Hf5C2 (I41/a) was studied in DFT (r2SCAN), where its density equals 12.44 g/cm³, its energy above competing phases equals 86 meV/atom, its cohesive energy equals 7.30 eV/atom and its states at Fermi level equals 0.52 per eV per atom. Within HSEsol, BaCdAs2 (No. 44) is found to have a calculated least direct gap of 0.52 eV, a calculated band gap with spin-orbit coupling of 0.15 eV, a density of 6.26 g/cm³ and an energy above competing phases of 44 meV/atom. Within r2SCAN+U, Mg4Ni2SiO8 (I4/mmm) is found to have a net magnetic moment of 0.00 μB per atom. Within derived from G0W0 from HSE06, Rb7Si2O7(NO3) (No. 146) (start: HSE06) is found to have a widening of HSE06's gap by G0W0 of 2.53 eV. Within DFT (r2SCAN), a (101)-oriented MnFeCo2Al4 surface (No. 44) is found to have a surface energy of 2.05 J/m². Within r2SCAN+U, Sr2BiFeO6 (No. 14) is found to have a density of 6.72 g/cm³ and an energy above competing phases of -16 meV/atom. CaSn4 (No. 166) was studied in DFT (r2SCAN), where its volume equals 32.5 Å³ per atom. Within r2SCAN+rVV10, Ga2IrO5 (No. 15) is found to have a volume of 9.9 Å³ per atom. Within rev-vdW-DF2, Ge2Se3 (R-3m) is found to have a volume of 22.3 Å³ per atom. Al3VO7 (No. 146) was studied in DFT (r2SCAN), where its shear modulus equals 89 GPa and its Young's modulus equals 216 GPa. Within r2SCAN+rVV10, In4SnTe3 (No. 140) is found to have a volume of 29.8 Å³ per atom. Within DFT (r2SCAN), Cr3Co7Ga6 (No. 115) is found to have a largest atomic moment of 2.67 μB, a magnetisation of 0.28 T and a size of the spin polarisation at Fermi level of 51 %. Nb2O3 (No. 148) (element: Li) was studied in DFT (r2SCAN), where its capacity on filling it with Li equals 165 mAh/g. Within DFT (r2SCAN), Ti2MnFe3 (No. 166) is found to have a gain of a spin spiral over the lowest collinear order of 0.0 meV per magnetic atom, a twist of the spin spiral of 0 ° per nm, an angle from collinear of the spiral's nearest spins that turn of 0.00 ° and a share of a twist's cost that competing couplings take away of 15 %. Within DFT (r2SCAN), HoTi2Al (No. 166) (remark: 4f moments left out) is found to have a largest atomic moment of 0.19 μB, a magnetisation of 0.00 T, a size of the spin polarisation at Fermi level of 0.00 % and a lead of parallel spins over the best other order of -7 meV per magnetic atom. Within DFT (r2SCAN), Cu2Te (No. 164) is found to have a density of 7.19 g/cm³, a cohesive energy of 3.40 eV/atom and a states at Fermi level of 0.128 per eV per atom. When Cu2Te (phase not stated) is measured, the density is 7.27 g/cm³ and the cohesive energy is 3.18 eV per atom (heats of formation).